Computed values

CClF3 (Cmc21), at 4.5 GPa by HSE06+D3 => lattice parameter along the a axis 6.561 angstrom, unit cell dimension b 8.964 angstrom, lattice constant c 4.373 angstrom, crystallographic density D_x 2.698 g cm⁻³, average nearest-neighbor distance 1.409 angstrom
orthorhombic RbFr3BrCl3 (Amm2), in the unit cell of Fr3KBrCl3 by mBEEF => median optical transition energy E_med 11.34 eV